Calculated properties

## H-modified Mo(110) (14.3 H nm⁻² added to the bare surface), recoil ejection of MoH from the surface, kick along the outward normal to the group MoH as a whole with ligands that it shared with its neighbours, which has 10 Mo-Mo, 2 Mo-H and 2 H-Mo bonds to the surface and whose Mo lies 1.08 Å below the highest atom, 0.84 nm² cell at 0 K, one trajectory after a recoil of 8.426 eV
r2SCAN molecular dynamics results
gain in potential energy (at 13.99 fs): 1.10 eV
gain in potential energy (at 27.19 fs): 2.31 eV
gain in potential energy (at 42 fs): 3.39 eV
gain in potential energy (at 60.69 fs): 4.69 eV
gain in potential energy (at 80.46 fs): 5.79 eV
gain in potential energy (at 109.06 fs): 6.90 eV

## F-modified Al(100) (12.6 F nm⁻² added to the bare surface), recoil ejection of F from the surface, kick along the outward normal to the F atom, which has 2 F-Al bonds to the surface and is outermost, 1.27 nm² cell at 0 K, one trajectory after a recoil of 9.717 eV
r2SCAN molecular dynamics results
remark: the fragment may still share charge with the slab where its flight was stopped
gain in potential energy (at 5.56 fs): 1.44 eV
gain in potential energy (at 11.84 fs): 3.57 eV
gain in potential energy (at 17.94 fs): 4.93 eV
gain in potential energy (at 26.51 fs): 6.05 eV
gain in potential energy (at 36.59 fs): 6.74 eV
gain in potential energy (at 46.11 fs): 6.93 eV

## CH3-terminated Si(111), one impact of a neutral 50 eV Ar atom, incident along the normal, on a line that passes 1.03 Å from H 2.3 Å above the top and 1.30 Å from H 2.3 Å above the top, slab at 0 K, depths below the host's highest atom, negative above it
r2SCAN molecular dynamics results
remark: one trajectory, not a mean
gain in potential energy (at 0.8 fs): -0.02 eV
gain in potential energy (at 5 fs): 0.18 eV
gain in potential energy (at 9.2 fs): 1.51 eV
gain in potential energy (at 13.5 fs): 5.03 eV
gain in potential energy (at 18 fs): 7.99 eV
gain in potential energy (at 22.7 fs): 7.41 eV

## TiN(100), N→O substituted (11.2 nm⁻²), from the bare surface, recoil ejection of Ti from the surface, kick along the outward normal to the Ti atom, which has 5 Ti-O bonds to the surface and lies 0.88 Å below the highest atom, 0.71 nm² cell at 0 K, one trajectory after a recoil of 5.955 eV
r2SCAN molecular dynamics results
gain in potential energy (at 117.3 fs): 4.78 eV
gain in potential energy (at 153.79 fs): 4.98 eV
gain in potential energy (at 198.7 fs): 5.03 eV